formula & symmetry & system & theory & remark & result & experiment \\
\hline
BaPbZr$_{2}$O$_{6}$ & P4/mmm & -1% biaxial strain in the (001) plane & PBE & - & E(ε) − E(0) 3.233 meV atom⁻¹; average in-plane normal stress (+ tensile, − compressive) -3.451 GPa & - \\
ordered Cd$_{0.5}$Hg$_{0.5}$S & R3m & - & r2SCAN+D4 & - & volume 25.4 Å³ per atom & - \\
ordered Ta$_{0.5}$Nb$_{0.5}$N & P$\bar{6}$m2 & +2% biaxial strain in the (0001) plane, other dimensions held & LAK & - & mean density of states in a window of roughly ±0.2 eV centred on E$_{F}$ 0.173 states/eV per atom; average electron speed at the Fermi level 4.260 10⁵ m/s & - \\
Nb$_{2}$CN & Pm & -1% biaxial strain in the (100) plane & r²SCAN & - & a 6.341 Å; unit cell dimension b 3.115 Å; lattice constant c 8.844 Å; density 8.053 g/cm³; average distance from each atom to its closest neighbor 2.178 Å; longest center-to-vertex distance in the Nb coordination polyhedron 2.316 Å & - \\
LiBeN & P2$_{1}$/c & - & PBEsol & - & formation energy -0.95 eV/atom & - \\
Y$_{3}$Mn$_{13}$B$_{2}$ & C222 & - & PBE & - & calculated band gap on the k-point mesh, which may exceed the true gap (0 if below 0.1 eV) 0.00 eV & - \\
SrMn$_{2}$Sb$_{2}$O$_{8}$ & R$\bar{3}$ & - & PBE+U & - & highest spin moment of any atom 4.600 μ_B & - \\
Pb$_{8}$C$_{7}$Ge & P3m1 & - & rev-vdW-DF2 & - & volume 20.3 Å³ per atom & - \\
YInGa$_{2}$O$_{6}$ & R3 & - & MACE-MPA-0 (machine-learned potential) & - & elastic tensor component C$_{44}$ 57.11 GPa; ν$_{H}$ 0.304; longitudinal wave velocity of the polycrystalline aggregate 5.960 km/s; polycrystalline transverse sound velocity 3.163 km/s; θ$_{D}$ from the mean sound velocity 463.4 K & - \\
ordered In$_{0.4}$Al$_{0.6}$As & C2 & -1% biaxial strain in the (001) plane & PBEsol & - & effective mass of electrons 0.07 m₀ & - \\
ordered Sr$_{0.5}$Ca$_{0.5}$O & Pnma & - & MACE-MPA-0 (machine-learned potential) & - & volume 16.3 Å³ per atom & - \\
GaSbTe3 & - & sheet & PBE & - & mean density of states in a window of roughly ±0.2 eV centred on E$_{F}$ 0.377 states/eV per atom & - \\
In$_{2}$AlP$_{3}$ & P$\bar{3}$m1 & P3m1 order with 33% unlike pairs & PBE & - & mean density of states in a window of roughly ±0.4 eV centred on E$_{F}$ 0.410 states/eV per atom; configurational energy relative to the ordered P$\bar{3}$m1 structure containing 33% unlike pairs -1.608 meV atom⁻¹ & - \\
TiFeH$_{2}$ & Cmmm & - & PBEsol & doubtful & formation energy -0.40 eV/atom & - \\
La$_{3}$Si$_{2}$ & P4/mbm & at 3 GPa & RPBE & - & volume 27.4 Å³ per atom & - \\
Pt$_{2}$Pd$_{2}$GeSi$_{3}$ & Pm & - & r²SCAN & doubtful: it includes the strain energy of another functional's geometry & formation energy -0.57 eV/atom & - \\
Sn$_{2}$Si$_{4}$C$_{5}$Ge & Pm & +1.2% uniaxial strain along [100] & PBEsol & - & volume 13.3 Å³ per atom & - \\
ordered Sb$_{2}$Se$_{0.5}$Te$_{2.5}$ & Cm & at 1 GPa & r2SCAN+D3(BJ) & - & volume 30.9 Å³ per atom & - \\
Ag$_{2}$NiSn & Pmm2 & - & SevenNet-0 (machine-learned potential) & - & bulk modulus B 63 GPa & - \\
ZrTaF$_{6}$ & Fm$\bar{3}$m & - & PET-OMat-S (machine-learned potential) & - & minimum optical phonon frequency ω$_{min}$ at the Γ point (imaginary modes negative) 78.36 cm⁻¹ & - \\
PbCdSe$_{2}$ & P3m1 & - & PBE & - & elastic tensor component C$_{44}$ -13.19 GPa & - \\
HfTiSnSiO$_{8}$ & I$\bar{4}$m2 & at 16 GPa & PBE & - & harmonic average of the effective mass of holes over crystal directions 1.361 m₀ & - \\
HfPtS$_{4}$ & P2/m & - & HSE06@PBE & - & calculated E$_{gap}$ 1.31 eV & - \\
SrRuO3 & Imma & +0.75% biaxial strain in the (001) plane & PBE & - & a 5.609 Å; unit cell dimension b 7.935 Å; lattice constant c 5.625 Å; density 6.279 g/cm³; average distance from each atom to its closest neighbor 2.103 Å; distance from ruthenium to the closest atom in its first coordination shell 2.007 Å & unstrained SrRuO3 (orthorhombic, Pnma): density = 6.484 g/cm³ \\
Pb$_{2}$CdS$_{3}$ & P$\bar{3}$m1 & - & PBE & - & density 6.972 g/cm³; average distance from each atom to its closest neighbor 2.898 Å; a 4.116 Å; lattice constant c 20.23 Å; mean Cd-site bond distance (CN = 6) 2.801 Å & - \\
PtNiSi$_{2}$ & Pmn2$_{1}$ & - & AM05 & - & mean density of states in a window of roughly ±0.2 eV centred on E$_{F}$ 0.263 states/eV per atom & - \\
MgHf2O5 & Cmcm & - & PBEsol & - & static k value 11.7 & - \\
Ba2RuTaO6 & P4/mmm & - & PBEsol & - & density 8.195 g/cm³; average distance from each atom to its closest neighbor 2.152 Å; a 4.055 Å; lattice constant c 8.043 Å; average distance from the Ba site to its first coordination shell 2.749 Å & - \\
Ga$_{2}$AsBi & P3m1 & +2% uniaxial strain along [1-100] & PBE & - & volume 28.8 Å³ per atom & - \\
ordered MoS$_{0.5}$Se$_{1.5}$ & - & nanosheet & PBEsol & doubtful & ionisation energy 5.65 eV & - \\
3R-niobium disulphide & R3m & +2.25% shear strain between [0001] and [11-20] & PBE+D3(BJ) & - & average distance from each atom to its closest neighbor 2.462 Å; distance from niobium to the closest atom in its first coordination shell 2.460 Å; longest center-to-vertex distance in the Nb coordination polyhedron 2.471 Å & - \\
Fe$_{2}$Co$_{2}$PtNi & P4mm & - & SevenNet-0 (machine-learned potential) & - & volume 12.1 Å³ per atom & - \\